crystal  case  theory  d_min(F_ads···B_surf), nonbonded [Å]  largest C-F bond length change upon adsorption [Å]
CF4 adsorption on isolated single-layer h-BN without a substrate  molecularly adsorbed at 0.74 per nm²  r2SCAN+rVV10  3.15  -0.001